First-principles data

Q: What does r2SCAN+rVV10 give for a (0001)-oriented HgPt2Te3 surface [No. 164]?
A: The ionization potential is 4.9 eV.

Task: estimate the mBJ result for Cs2CdGeTe4 [I-42m].
Answer: calculated Eg^dir − Eg (mBJ) 0.37 eV

Q: What does HSE06 give for RbLaO2 [No. 166]?
A: The calculated minimum direct band gap is 4.86 eV and the calculated Eg (with SOC) is 4.76 eV.

Task: estimate the r2SCAN result for Ru3ZnSi2 [No. 123].
Answer: ΔHf -0.5 eV/atom

Task: estimate the r2SCAN result for Zr2TcIn [P4/mmm].
Answer: average volume per atom 20 A^3/atom

Q: What does r2SCAN give for a (111)-oriented Sr2Ir2In surface [No. 15]?
A: The surface energy is 1.0 J/m².

Task: estimate the r2SCAN result for ZnSnSbAs [No. 9].
Answer: bulk elastic modulus 54 GPa

Q: What does r2SCAN give for the (331) surface of fcc Y [Fm-3m]?
A: The surface energy is 1.1 J/m².